Calculated properties

We ran rMS-RPBEl on Ni6In5Sn (space group R32) (+2.25% shear strain between [0001] and [1-100]) and found that its density of electronic states g(E) within roughly 0.4 eV on either side of the Fermi level is 0.522 states/eV per atom. When orthorhombic Ta$_{5}$WC$_{6}$ (space group C222) is calculated with BLYP, the density of electronic states g(E) within roughly 0.4 eV on either side of the Fermi level is 0.423 states/eV per atom. We ran LDA on orthorhombic Ni$_{2}$LaAsN (space group Cmcm) and found that its density of electronic states g(E) within roughly 0.4 eV on either side of the Fermi level is 0.693 states/eV per atom. We ran r2SCAN on orthorhombic RhIr$_{2}$W (space group Cmcm) and found that its density of electronic states g(E) within roughly 0.4 eV on either side of the Fermi level is 0.606 states/eV per atom, its largest normal-mode wavenumber at the simulation cell's Brillouin-zone center is 225.2 cm^-1 and its E$_{mix}$ (ref. WIr$_{3}$ and WRh$_{3}$, both P63/mmc) is -7.360 meV/atom. We ran HSE06 on Ti3AlC (space group Pm-3m) and found that its density of electronic states g(E) within roughly 0.4 eV on either side of the Fermi level is 0.448 states/eV per atom. We ran PBEsol on W2Nb2Ge3Si5 (space group P4mm) and found that its density of electronic states g(E) within roughly 0.4 eV on either side of the Fermi level is 0.268 states/eV per atom, its Hill-averaged shear modulus G$_{H}$ is 150.7 GPa, its Hill-averaged Young's modulus is 359.0 GPa, its C11 is 422.4 GPa, its C12 is 40.80 GPa and its C13 is 97.40 GPa. We ran WC on P4Se3O4 (space group Amm2) and found that its density of electronic states g(E) within roughly 0.4 eV on either side of the Fermi level is 0.350 states/eV per atom. When PtZn2Al (space group P4/mmm) is calculated with r2SCAN+SOC, the density of electronic states g(E) within roughly 0.4 eV on either side of the Fermi level is 0.246 states/eV per atom. When orthorhombic iron dicarbide (space group Immm) is calculated with AM05, the density of electronic states g(E) within roughly 0.4 eV on either side of the Fermi level is 0.409 states/eV per atom. When orthorhombic Al$_{4}$Zn$_{2}$PdNiEu$_{2}$ (space group Amm2) is calculated with WC, the density of electronic states g(E) within roughly 0.4 eV on either side of the Fermi level is 1.644 states/eV per atom, the spin polarization near the Fermi level is 65.92 % and the maximum local spin moment is 6.613 μB. We ran vdW-DF3-opt1 on monoclinic ZrTeSeCl$_{2}$ (space group Cm) and found that its density of electronic states g(E) within roughly 0.4 eV on either side of the Fermi level is 0.178 states/eV per atom and its E$_{mix}$ (ref. ZrSe$_{2}$Cl$_{2}$ and ZrTe$_{2}$Cl$_{2}$, both C2/m) is 0.505 meV/atom. When SrCaAg4 (space group Cm) is calculated with LDA, the density of electronic states g(E) within roughly 0.4 eV on either side of the Fermi level is 0.377 states/eV per atom and the E$_{mix}$ (ref. CaAg$_{2}$ and SrAg$_{2}$, both Imma) is 6.890 meV/atom. We ran PBEsol on Sr5CaAg4Li2 (space group C2/m) and found that its density of electronic states g(E) within roughly 0.4 eV on either side of the Fermi level is 0.769 states/eV per atom, its Hill-averaged shear modulus G$_{H}$ is 12.17 GPa, its Hill-averaged Young's modulus is 31.57 GPa, its Poisson's ratio (Voigt–Reuss–Hill average) is 0.296, its longitudinal acoustic velocity (polycrystalline average) is 3.106 km s⁻¹ and its polycrystalline transverse sound velocity is 1.671 km s⁻¹. We ran PBEsol on tetragonal Bi$_{3}$In$_{4}$Sb (space group I4mm) and found that its density of electronic states g(E) within roughly 0.4 eV on either side of the Fermi level is 0.360 states/eV per atom, its largest normal-mode wavenumber at the simulation cell's Brillouin-zone center is 129.9 cm^-1 and its E$_{mix}$ (ref. InBi and InSb, both P4/nmm) is 2.457 meV/atom. When Nb2MoAlC2 (space group P63mc) is calculated with rev-vdW-DF2, the density of electronic states g(E) within roughly 0.4 eV on either side of the Fermi level is 0.411 states/eV per atom. We ran r2SCAN on tetragonal GaAuZr$_{4}$ (space group I422) and found that its density of electronic states g(E) within roughly 0.4 eV on either side of the Fermi level is 1.078 states/eV per atom and its largest normal-mode wavenumber at the simulation cell's Brillouin-zone center is 229.6 cm^-1.